Calculations on the neutral oxygen self-interstitial (O_i) in MnCrMg6O8 in P4/mmm, no. 123 (32-atom cell, from the pure elements) with HSE (remark: doubtful: it includes the strain energy of another functional's geometry) yield a defect formation energy of 1.7 eV.
Calculations on a neutral O vacancy in Sr2FeTaO6 in Fm-3m (30-atom cell, from the pure elements) with HSE (remark: not the ground state; doubtful: it includes the strain energy of another functional's geometry) yield a defect formation energy of 4.9 eV.
With r²SCAN, we obtain for neutral iridium on the cobalt site (Ir_Co) in Ga4CoIr2 in R-3m, no. 166 (28-atom cell, from the pure elements) a defect formation energy of -0.4 eV.
Calculations on neutral interstitial oxygen (O_i) in Sn2Ta in P3112, no. 151 (27-atom cell, Ta-rich) with HSE (remark: doubtful: it includes the strain energy of another functional's geometry) yield a defect formation energy of -0.8 eV.